First-principles data

Formula  Space group  Theory  Result
orthorhombic Hf₂Ni₂Si₃ (hafnium nickel silicide)  Cmcm  r2SCAN  plasma frequency 2.30 eV; rms band velocity at the Fermi level 2.77 ×10⁵ m/s; λ × ρ0 29.5 ×10⁻¹⁶ Ω m²; minimum plasma frequency 1.70 eV; maximum plasma energy ħω_p 2.61 eV; ρ0λ along the best axis 23.0 ×10⁻¹⁶ Ω m²
orthorhombic TaRhB₃ (tantalum rhodium boride)  Cmcm  r2SCAN  bare Drude plasma energy 4.47 eV; smallest eigenvalue of the unscreened plasma frequency tensor 3.72 eV; lowest plasmon excitation energy 23.02 eV; absorptance averaged over the solar spectrum in the opaque limit 42 %; fraction of daylight transmitted by a 10-nm-thick film 18 %; width of the photon-energy range with hyperbolic dispersion 0.00 eV
rhombohedral intermetallic PaSc₃Ru₃  R3m  r2SCAN  N(EF) including spin-orbit coupling 0.36 per eV per atom
monoclinic Au2 Ba1 Ge1 S2 Te2  C2  r2SCAN+rVV10  mean atoms-in-molecules (AIM) charge on Ba 1.52 e; mean atoms-in-molecules (AIM) charge on Au -0.10 e; mean atoms-in-molecules (AIM) charge on Ge 0.91 e; mean atoms-in-molecules (AIM) charge on Te -0.32 e; mean atoms-in-molecules (AIM) charge on S -0.80 e
tetragonal Cu₂PdAlSe₄ (copper palladium aluminum selenide)  I4̄2m  r2SCAN  mean atoms-in-molecules (AIM) charge on Cu 0.48 e; mean atoms-in-molecules (AIM) charge on Pd 0.19 e; mean atoms-in-molecules (AIM) charge on Al 2.18 e; mean atoms-in-molecules (AIM) charge on Se -0.83 e
hexagonal intermetallic CaIr  P6₃/mmc  r2SCAN  shear modulus G 38.2 GPa; elastic modulus (E) 99.6 GPa; Poisson coefficient 0.30; theoretical density 7.96 g/cm^3; modulus of hydrostatic compression 76.2 GPa; A^U 2.4
CuCN2  Cmcm  r2SCAN  effective mass of holes in the c direction 0.12 m_e; a-axis hole mass mh,a 0.83 m_e; hole mass along the b-axis 18 m_e
Hf6CrAs2  P-62m  r2SCAN  Cr spin moment magnitude (with SOC) 2.09 μ_B
Y3Co2Si7  Amm2  r2SCAN  Y-4d N(EF) per eV per Y atom 0.50; Co-3d N(EF) per eV per Co atom 0.80; Si-3p N(EF) per eV per Si atom 0.25
rhombohedral C2 Na2 O6 Zn1  R3̄  r2SCAN  hole effective mass mh* in the (001) plane 5.0 m_e; effective mass of holes in the c direction 9.8 m_e
triclinic C₂₆H₃₈N₂  P1̄  r2SCAN+rVV10  splitting of the top two valence bands 0.00 eV
SrZnCr(PO4)2  P-1  r2SCAN+U  highest spin moment in any atom-centred sphere 3.07 μ_B
tetragonal Pd₅InTe (palladium indium telluride)  P4/mmm  r2SCAN  closest Pd–Te contact distance 2.68 Å; closest Pd–In contact distance 2.82 Å; NN Pd–Pd separation 2.82 Å
C6H24Br2N4O2  P21/c  r2SCAN+rVV10  electron effective mass m* 0.96 m_e
tetragonal intermetallic PdPtCuSn  I4̄m2  r2SCAN  Bader volume averaged over Pd sites 16.0 Å3; Bader volume averaged over Pt sites 19.1 Å3; Bader volume averaged over Cu sites 11.5 Å3; Bader volume averaged over Sn sites 15.0 Å3
cubic Cs₂UBr₆ (cesium uranium bromide)  Fm3̄m  r2SCAN+U  me* (DOS) 7.9 m_e; CB effective density of states at 300 K 5.6e+20 cm^-3; gap to the next-higher conduction band in the same spin channel 0.00 eV; energy separation to the opposite-spin conduction band minimum 1.00 eV; effective mass of a hole (m*h) 7.1 m_e; DOS effective mass m*_DOS (holes) 3.2 m_e